Li5Co2F12 (C2) by r²SCAN0 -> r2SCAN0 band gap 4.74 eV
Li2SrS2 (P-3m1) by r²SCAN0 -> r2SCAN0 band gap 5.19 eV